First-principles data

Crystal & Symmetry & Case & Theory & Remark & Result \\
\hline
AsH$_3$ adsorbed at the bare (0001) face of β-Si$_3$N$_4$ & - & coverage 0.67 per nm², intact & r²SCAN+rVV10 & the surface is metastable, as it has a lower form; at best metastable, as a reacted form is lower in r2SCAN+rVV10 & deformation energy of the surface 0.31 eV; energy cost of distorting the adsorbate from its free geometry to its adsorbed geometry 0.23 eV; interaction energy (E$_{int}$) of the distorted fragments, adsorbate and surface -2.10 eV; E$_{ads}$,nl (nonlocal dispersion part of the adsorption energy) -0.21 eV; change in zero-point vibrational energy on adsorption 0.11 eV; harmonic wavenumber of the highest-frequency adsorbate mode 2363 1/cm \\
baddeleyite-type HfO$_2$ & - & sulfur-for-oxygen substitution adjacent to a magnesium-for-hafnium substitution, charge +2, at a 3-fold site of O, C1 symmetry, local vibrational mode: the highest of 2, mainly a stretch of O-S & DFT (r2SCAN) & - & mode kinetic energy fraction on O at 1.57 Å from the defect's S 0.68; kinetic energy distribution (KED) fraction for the S atom in the defect 0.27 \\
a Si vacancy with added H near the interface of Si3N4 on Si(001) & - & 1.2 Å into the Si from interface 1 & hybrid DFT (HSE06) & one site in one model; the passivant doesn't stay bonded at the defect; its rebonding leaves an atom further out short of a bond; its depth differs with its charge & net spin magnetic moment in charge state +1 0.00 μB; d(H–N), shortest bond of the H atom, q = +1 1.016 Å; atomic charge of H in the intrinsic atomic orbital basis, charge state +1 0.32 e \\
OH-terminated α-cristobalite SiO$_2$(101) with 4.9 OH nm⁻² as single silanols & - & reaction O-SiH3* + glycol → O-SiH2(OCH2CH2OH)* + H2 (co-reactant's ligand exchange; following O-H* + SiH3(NiPr2) → O-SiH3* + HNiPr2; the grafted Si is bonded to one O of the surface), 1.63 nm² cell & r²SCAN+rVV10 & - & slab HOMO energy vs. vacuum after reaction (any gas-phase product removed) -7.43 eV; slab LUMO energy relative to vacuum after the reaction step (any gaseous product removed) -0.97 eV; change in slab dipole per cell along the outward normal from before to after the step, once any volatile product has left 0.48 e Å \\
clean Cu(100) & - & surface Cu atom (bonded to H and 8 Cu; level with the adsorbate-free surface's top heavy atom; one of 4 alike) beside the adsorbed product of the step NH3 → NH2* + H* (NH3 dissociates at a bond to H), coverage 0.99 per nm² & PBEsol ΔSCF on r²SCAN+rVV10 geometries & the product may have lower forms & E$_B$(Cu 2p3/2) (E$_F$ = 0, calibrated to one experimental line) 932.61 eV; Cu 2p3/2 core-level shift with respect to the substrate line -0.20 eV \\
gaseous GeF(hmds)⁺ & - & doublet, cation of: (bis(trimethylsilyl)amido)fluorogermanium & ωB97X-D3(BJ) & - & Hirshfeld charge on Ge 0.56 e; Hirshfeld charge on F -0.21 e; Hirshfeld partial charge on the hexamethyldisilazido ligand 0.64 e; Hirshfeld spin on Ge 0.04; Hirshfeld spin on F 0.03; Hirshfeld spin population on the bis(trimethylsilyl)amido ligand 0.94 \\
aqueous conversion of [Pb(C6H5O2)(H2O)2]⁺ (distorted seesaw, singlet, ligand bound by 1 phenolic O and 1 phenolic OH, protonated at coordinated phenolic O) to [Pb(C6H5O2)(H2O)3]⁺ (seesaw, singlet, ligand bound by 1 phenolic O, protonated at phenolic O) & - & balanced by liquid water; ligand, in any protonation state: catecholate & LC-ωPBE-D3(BJ)/SMD//B3LYP-D4 with no outer waters & not checked against measurements & standard Gibbs energy difference (products − reactants) at 25 °C 20.1 kJ/mol \\
B4 ZnO & - & nitrogen-for-oxygen substitution adjacent to a silver-for-zinc substitution, charge -1, spin 1/2, about C3v symmetry, nucleus: N with 3 Zn at 1.92 Å and 1 Ag at 2.14 Å, part of the defect and with the most spin & hybrid DFT (HSE06) & - & isotropic part of the nitrogen-14 hyperfine tensor 21.3 MHz; nitrogen-14 anisotropic hyperfine parameter (A∥ − a)/2 27.2 MHz; e²Qq/h (¹⁴N) 4.54 MHz; η 0.00; ∫(ρ↑ − ρ↓) dV over the atom's Voronoi cell 0.581 electrons; site-projected net spin of s character (PAW sphere) 0.015 electrons \\
amorphous In-Zn-O with In:Zn = 1:3 & - & O atom (bonded to 1 In and 3 Zn; 1.98 Å from the defect) at an O vacancy (charge +2; the missing O was bonded to 2 In and 2 Zn; nearest metals Zn at 2.1 Å, Zn at 2.5 Å, In at 2.5 Å, Zn at 2.9 Å and In at 2.9 Å) & DFT (r2SCAN) & not checked against measurements; a learned potential made the glass; includes a lasting rearrangement of the glass; without the cell's charged background, about 0.2 eV higher per unit of positive charge; with the core hole its sign may differ & ΔE$_B$(O 1s, initial state) with respect to the pristine-film O average 0.14 eV; ΔE$_B$(O 1s, initial state) with respect to the same site in the defect-free cell 0.28 eV \\
gas-phase reaction CH2CCHCHCHCCH → CHCCHCCHCCH + H2 & - & - & rev-vdW-DF2//PBE0-D3(BJ) & not checked against measurements & molar enthalpy of reaction at 298 K 202.7 kJ/mol \\
clean β-Mo$_2$N(001) surface & - & etch step *NH2 + *NH → *N + NH3(g) (NH3 forming from NH2 and a neighbouring NH; once the site has reacted with 3 HBr), 1.44 nm² cell & r²SCAN+rVV10 & other bonds change too; r2SCAN+rVV10's magnetism here may be an artefact; the surface is metastable, as it has a lower form & nitrogen-hydrogen distance in the transition-state geometry, for the bond that forms 1.53 Å; N-H separation at the saddle point (bond broken in the reaction) 1.16 Å; N-Mo interatomic distance at the saddle point, shorter of two bonds the reaction breaks 2.12 Å; N-Mo distance at the transition state, a bond that the reaction breaks, longer of two 3.46 Å; lower bound on the imaginary frequency of the first-order saddle point 769 1/cm \\
gaseous WCl5(NEt2)⁺ & - & doublet, cation of: pentachloro(diethylamido)tungsten & ωB97X-D3(BJ) & the ion is at best metastable & widest Cl–W–N angle 180 degrees \\
transition state of the gas-phase reaction CoCp2 + SiF(OSiH3)3 → CoCpF + Si(OSiH3)3(cyclo[CHCHCHCHCH]) & - & quartet path; second reactant: a molecular model of a fluoride; surface modeled: silica & ωB97X-D3(BJ) & - & abs(ν$_{imag}$) 64 1/cm; Hirshfeld charge of the first reactant fragment 0.34 e; N$_α$ − N$_β$ on the first reactant fragment 2.95 \\
monoclinic ZrO$_2$ & - & platinum-for-zirconium substitution, charge -1, spin 1/2, about C1 symmetry, nucleus: O with 3 Zr at 2.08 to 2.19 Å and 1 Pt at 2.29 Å, 2.29 Å from the atom with the most spin & PBEsol on HSE06 geometries & this charge is never the stable one & isotropic ¹⁷O hyperfine constant A$_{iso}$ -89.0 MHz; axial component of the ¹⁷O hyperfine tensor, (A∥ − A$_{iso}$)/2 -15.9 MHz; ¹⁷O quadrupolar coupling constant C$_Q$ -2.83 MHz; ∫(ρ↑ − ρ↓) dV over the atom's Voronoi cell 0.119 electrons \\
bixbyite In2O3 & Ia-3 & Os on In's site, on the In site with 6 O neighbours at a mean 2.18 Å, net spin 2 μB at charge +3 and 3 μB at charge +2, in a metastable form at charge +3 & hybrid DFT (HSE06) & the carrier changes its orbital on the way; such barriers missed their lab check, and real ones can be far lower & classical barrier for electron capture at charge state +3 (configuration-coordinate diagram) 0.53 eV; Marcus barrier height for electron trapping at the defect with charge +3 0.64 eV \\
CN* on Al/Cu-terminated η2-CuAl(001) (b < c < a) & - & 1.23 nm² cell & r²SCAN+rVV10//rev-vdW-DF2 & not checked against measurements; the surface itself rearranges & integral formation energy per adsorbate at 5.7 nm⁻² coverage, vs. CH$_4$(g), NH$_3$(g) and H$_2$(g) 2.52 eV \\
amorphous In-Ga-O with In:Ga = 2:1 & - & Ga atom (bonded to 4 O; 2.51 Å from the defect) at an O vacancy with one H 4.4 Å away (charge +1; as H on metal; the missing O was bonded to 1 In and 2 Ga; the metals nearest to the vacant site are Ga at 2.1 Å, Ga at 2.5 Å, In at 2.7 Å, In at 3.1 Å and Ga at 3.2 Å) & DFT (r2SCAN) & not checked against measurements; a learned potential made the glass; without the cell's charged background, about 0.2 eV higher per unit of positive charge; with the core hole its sign may differ & ΔE$_B$(Ga 1s, initial state) with respect to the pristine-film Ga average 0.41 eV; ΔE$_B$(Ga 1s, initial state) with respect to the same site in the defect-free cell 0.46 eV \\
tetragonal P42/nmc Hf$_{0.25}$Zr$_{0.75}$O$_2$ with Mg substituting 6.25% of the cation sites and charge-compensating vacancies on 3.12% of the O sites & - & stress-free, one quasi-random Zr23Hf7Mg2O62 cell & DFT-PBEsol & not checked against measurements & shortest cell edge in the pseudocubic setting 5.064 Å; intermediate axis length of the pseudocubic unit cell 5.070 Å; length of the longest pseudocubic cell edge 5.143 Å \\
amorphous InGaZnO_x (In/Ga/Zn molar ratio 10/1/1) & - & Ga atom (bonded to 5 O; 3.66 Å from the defect) at interstitial H (charge +1; as a hydroxyl; nearest metals In at 2.7 Å, In at 2.7 Å, In at 2.7 Å, In at 3.2 Å and In at 3.2 Å) & LAK on r²SCAN geometries & such values missed their lab check; a learned potential made the glass; the structure isn't a minimum in HSE06; the sign means little, as η is near 1 & C_Q (e²qQ/h) of ⁷¹Ga -15.6 MHz \\
amorphous InGaZnO_x (In/Ga/Zn molar ratio 1/2/1) & - & Ga atom (bonded to 4 O at 1.84 to 1.87 Å) (the lower in coupling of 2 such), defect-free, quenched sample 7 & DFT (r2SCAN) & such values missed their lab check; a learned potential made the glass; the sign means little, as η is near 1 & C_Q (e²qQ/h) of ⁷¹Ga 9.9 MHz; quadrupole asymmetry parameter η 0.92 \\
amorphous In-Zn-O with In:Zn = 2:1 & - & O atom (neighbours Zn at 1.97 Å (which has 4 O), In at 2.15 Å (4 O), In at 2.22 Å (6 O), In at 2.34 Å (6 O); 2.69 Å from the defect) at an O vacancy (charge +2; the missing O was bonded to 3 In; nearest metals In at 2.0 Å, In at 2.5 Å, In at 3.4 Å, In at 3.5 Å and In at 3.7 Å), 1 eV broadening, energy scale calibrated to ZnO's measured peak & r²SCAN with half a core hole & such values missed their lab check; a learned potential made the glass & O K-edge absorption onset at a cross section of 0.25 Mb 530.71 eV; center of gravity of the O K-edge absorption from 528 to 548 eV 538.10 eV; O K-edge XAS peak position (1st of 2 peaks) 534.7 eV; energy of the 2nd of 2 maxima in the oxygen K-edge X-ray absorption spectrum 539.5 eV \\
NbC & Fm-3m & Ti migration by the vacancy mechanism, on Nb's site, paired with a vacancy of Nb & DFT (r2SCAN) & not checked against measurements; activation energies built on it missed their lab check & migration barrier in all three dimensions 4.94 eV; highest saddle-point energy for solute jumps, relative to the most stable solute–vacancy pair 4.34 eV \\
Re_i in amorphous Ti$_{42}$Si$_8$N$_{50}$ & - & relaxed from the largest voids, mean over sites & RPBE on r²SCAN geometries & the same calculation in r2SCAN missed its lab check; a learned potential made the glass; the glass settled further at some sites; single hops understate the barrier to diffusion & minimum migration energy for one hop 1.63 eV; solution energy at the easiest hop's saddle against bulk Re 2.80 eV \\
SiHI$_2$ adsorbed on (111)-oriented, Ni/Si-terminated NiSi after prior adsorption of 1.7 CH$_2$CHCH$_2$ per nm² & - & 1.16 nm² cell & rev-vdW-DF2 & this method missed its lab check on clean surfaces; an adsorbed state may be short-lived & formation energy relative to HI(g), SiH$_4$(g) and H$_2$(g) -2.74 eV; E$_{ads}$ − E$_{ads}$(clean surface), positive if weaker 0.05 eV \\